DFT results

[r2SCAN+rVV10 with HSE06 band edges] Bi2O2Se (C2/c): p-type doping limit above the VBM = 0.62 eV
[DFT-r2SCAN] CuAs2 (P21/c), (100) surface, Cu termination above As, from the bulk band edges: IP = 4.33 eV